1. CaHfO3 [R-3]: DFT (r2SCAN) volumetric mass density 6.56 g cm⁻³, signed distance to the hull of all other phases (positive above) 31 meV/atom, atomisation energy per atom 7.02 eV atom⁻¹
2. NdMg2Pt [Cmcm, orthorhombic]: DFT (r2SCAN) volumetric mass density 7.09 g cm⁻³, signed distance to the hull of all other phases (positive above) -11 meV/atom, electronic density of states at the Fermi level N(EF) 0.56 per eV per atom
3. Hf5ZnB8 [Pmma, orthorhombic]: DFT (r2SCAN) volumetric mass density 11.28 g cm⁻³, signed distance to the hull of all other phases (positive above) 3 meV/atom, atomisation energy per atom 6.87 eV atom⁻¹, electronic density of states at the Fermi level N(EF) 0.10 per eV per atom
4. FeB-type HfSi: DFT (r2SCAN) volumetric mass density 10.13 g cm⁻³, signed distance to the hull of all other phases (positive above) -84 meV/atom, atomisation energy per atom 6.37 eV atom⁻¹, electronic density of states at the Fermi level N(EF) 0.19 per eV per atom [observed: density 10.27 g/cm³ (FeB type)]
5. Hf5Ti2CuAl [Cmmm, orthorhombic]: DFT (r2SCAN) volumetric mass density 10.38 g cm⁻³, signed distance to the hull of all other phases (positive above) 55 meV/atom, atomisation energy per atom 5.53 eV atom⁻¹, electronic density of states at the Fermi level N(EF) 0.72 per eV per atom
6. Hf3TaO [Pm-3m, cubic]: DFT (r2SCAN) volumetric mass density 13.93 g cm⁻³, signed distance to the hull of all other phases (positive above) 94 meV/atom, atomisation energy per atom 7.06 eV atom⁻¹, electronic density of states at the Fermi level N(EF) 0.43 per eV per atom
7. Cr5B6 [Cmmm]: DFT (PBEsol) volumetric mass density 6.20 g cm⁻³, signed distance to the hull of all other phases (positive above) 16 meV/atom, electronic density of states at the Fermi level N(EF) 0.63 per eV per atom
8. DyZrP2 [R-3m, rhombohedral]: DFT (r2SCAN) volumetric mass density 6.44 g cm⁻³, signed distance to the hull of all other phases (positive above) 11 meV/atom, electronic density of states at the Fermi level N(EF) 0.38 per eV per atom
9. Hf8Ga4N [P4/mmm, tetragonal]: DFT (r2SCAN) volumetric mass density 12.05 g cm⁻³, signed distance to the hull of all other phases (positive above) 189 meV/atom, atomisation energy per atom 5.72 eV atom⁻¹, electronic density of states at the Fermi level N(EF) 0.44 per eV per atom
10. Gd3MgO [Pm-3m, cubic]: DFT (r2SCAN) volumetric mass density 7.27 g cm⁻³, signed distance to the hull of all other phases (positive above) 36 meV/atom, atomisation energy per atom 4.57 eV atom⁻¹, electronic density of states at the Fermi level N(EF) 0.73 per eV per atom
11. PdHfO4 [Pnc2, orthorhombic]: DFT (r2SCAN) volumetric mass density 8.47 g cm⁻³, signed distance to the hull of all other phases (positive above) 74 meV/atom, atomisation energy per atom 5.69 eV atom⁻¹
12. Hf7SiO16 [P-4m2, tetragonal]: DFT (r2SCAN) volumetric mass density 9.85 g cm⁻³, atomisation energy per atom 7.59 eV atom⁻¹
13. Ca4Bi3Sb [P3m1, trigonal]: DFT (PBEsol) volumetric mass density 5.81 g cm⁻³, signed distance to the hull of all other phases (positive above) 36 meV/atom, electronic density of states at the Fermi level N(EF) 0.11 per eV per atom
14. Hf9HgPb2 [P4/mmm, tetragonal]: DFT (r2SCAN) volumetric mass density 14.15 g cm⁻³, signed distance to the hull of all other phases (positive above) 45 meV/atom, atomisation energy per atom 5.34 eV atom⁻¹, electronic density of states at the Fermi level N(EF) 0.67 per eV per atom
15. Ba2BN2F [R-3m, rhombohedral]: DFT (PBEsol) volumetric mass density 4.54 g cm⁻³, signed distance to the hull of all other phases (positive above) 78 meV/atom
16. Ir4BeZn2Ga [P4/mmm, tetragonal]: DFT (PBEsol) volumetric mass density 15.84 g cm⁻³, signed distance to the hull of all other phases (positive above) 53 meV/atom, electronic density of states at the Fermi level N(EF) 0.63 per eV per atom